Simulation summary

| compound | space group | method | remark | hole mass (harmonic mean over directions) [m_e] |
|---|---|---|---|---|
| ScInN2 | P3m1 | GGA-PBE | doubtful | 0.545 |